compound; space group; method; remark; ΔH_mix relative to PbCO3 (R32) and SrCO3 (R32) [meV per atom]
monoclinic SrPb2C3O9; #5; MACE-MPA-0 (machine-learned potential); doubtful: the cell and its end members may not have kept one structure; 0.261